Computed values

r²SCAN+rVV10 predicts that Sr2CaBiN (P4/mmm) has a vibrational Helmholtz energy A_vib at 50 K of 29 meV atom⁻¹, a vibrational Helmholtz energy A_vib at 100 K of 23 meV atom⁻¹, a vibrational Helmholtz energy A_vib at 200 K of 1 meV atom⁻¹, a vibrational Helmholtz energy A_vib at 298 K of -33 meV atom⁻¹, a vibrational Helmholtz energy A_vib at 600 K of -179 meV atom⁻¹ and a vibrational Helmholtz energy A_vib at 1000 K of -432 meV atom⁻¹.
r²SCAN+SOC predicts that beta-LiAg (Pm-3m) (remark: The undoped crystal's own electrons and holes change the coefficient by 10 μV/K or more up to 10²⁰ per cm³ at 300 K, up to 10²¹ at 600 K and up to 10²¹ at 900 K, and the second set's often at heavier doping and lower temperature too. Those values, of which some even have their sign reversed, hang on the overlap, and on giving electrons and holes the same relaxation time. r2SCAN can close a real gap. HSE06 gives these bands no gap) has an undoped electrical conductivity over relaxation time at 300 K of 1200 ×10¹⁸ per Ω m s, an undoped electrical conductivity over relaxation time at 600 K of 1200 ×10¹⁸ per Ω m s and an undoped electrical conductivity over relaxation time at 900 K of 1200 ×10¹⁸ per Ω m s.
r²SCAN+SOC gives AgInGa4Te8 (C2) (remark: The undoped crystal's own electrons and holes change the coefficient by 10 μV/K or more up to 10¹⁸ per cm³ at 600 K and up to 10¹⁹ at 900 K, and the second set's often at heavier doping and lower temperature too. Those values, of which some even have their sign reversed, hang on the gap, and on giving electrons and holes the same relaxation time. r2SCAN usually makes a gap too narrow. HSE06 gives these bands a gap of 0.75 eV) a relaxation-time-normalized conductivity at 300 K (undoped, third-highest principal value) of 0.00021 ×10¹⁸ per Ω m s, a relaxation-time-normalized conductivity at 600 K (undoped, third-highest principal value) of 0.046 ×10¹⁸ per Ω m s and a relaxation-time-normalized conductivity at 900 K (undoped, third-highest principal value) of 0.37 ×10¹⁸ per Ω m s.
r²SCAN+rVV10 gives TlHoTe2 (R-3m) a Tl-projected mean phonon frequency of 44 1/cm, a Ho-projected mean phonon frequency of 92 1/cm and a Te-projected mean phonon frequency of 96 1/cm.